At the r2SCAN+rVV10 level, a tetragonal HfSiO₄ (101)/tetragonal Ga₂AsP (112) [zincblende (110)] stack shows a separation work of 0.577 J/m^2, a minimum distance across the interface d_min of 1.99 angstrom and a dipole potential step across the interface of -0.336 eV.

At the r2SCAN+rVV10 level, a hexagonal NbB₂ (101̄1)/monoclinic Al₂O₃ (100) stack (remark: this method failed a lab check: work of separation) shows a separation work of 0.746 J/m^2.